Calculated properties

formula & symmetry & case & functional & remark & classical electron trapping barrier from configuration-coordinate potential energy curves, defect charge 0 before capture [eV] & Eb (Marcus), electron capture, q = 0 [eV] & nonradiative hole capture barrier in the Marcus approximation, charge state -1 before capture [eV] \\
\hline
diamond cubic elemental silicon & Fd-3m & Ir in an interstitial position (Ir_{i}), total magnetization (μB): 1 for q = 0, 0 for q = -1 & HISS & such barriers missed their lab check, and real ones can be far lower & 0.32 & 0.10 & 0.55 \\